Computed values

With HSE06, we obtain for Hf on Al's site next to O on N's site in wurtzite AlN (P63mc) (charge +1, spin 1/2, about C1 symmetry, nucleus: Al with 3 N at 1.89 to 1.90 Å and 1 O at 2.02 Å, 2.97 Å from the atom with the most spin) (remark: the isotropic part lacks core polarization) a smallest-magnitude principal component of A(²⁷Al) of 70.9 MHz, a ²⁷Al principal hyperfine constant A_ii (middle in magnitude) of 71.0 MHz and an aluminum-27 A-tensor principal value with the largest magnitude of 113 MHz.